At the r2SCAN+U level, CsKMo2F6 (space group F-43m) shows a formation energy of -2.5 eV per atom. According to r2SCAN+rVV10, tetragonal SnS2 (space group I-42d, tetragonal) has a formation energy of -0.4 eV per atom. As measured, SnS2 (hexagonal, P-3m1) has a formation enthalpy of -153.6 kJ/mol, or -0.5307 eV/atom (298.15 K). According to r²SCAN, cubic IrRuHf2 (space group Fm-3m, cubic) has a formation energy of -0.9 eV per atom. According to r2SCAN+rVV10, hexagonal BeEuSi (space group P63/mmc, hexagonal) has a formation energy of -0.5 eV per atom. According to rev-vdW-DF2, hexagonal KHCl2 (space group P63/mmc, hexagonal) has a formation energy of -1.3 eV per atom. At the r²SCAN level, CaNiSi2 (space group Cmcm) shows a formation energy of -0.6 eV per atom. At the r2SCAN+rVV10 level, h-MgO (space group P63/mmc) shows a formation energy of -3.0 eV per atom. As measured, MgO (Fm-3m) has a formation enthalpy of -601.6 kJ/mol. At the r2SCAN+rVV10 level, orthorhombic VScAgSe4 (space group Imma, orthorhombic) shows a formation energy of -1.0 eV per atom. At the r²SCAN level, BiGaIrO6 (space group P312) shows a formation energy of -1.2 eV per atom. At the r²SCAN level, RbCuVS4 (space group I-4) shows a formation energy of -0.9 eV per atom. At the PBE0 level, tetragonal CdPb2F6 (space group I4/mmm, tetragonal) shows a formation energy of -2.4 eV per atom. According to r2SCAN+U, orthorhombic MnB2O4 (space group C2221, orthorhombic) has a formation energy of -2.4 eV per atom.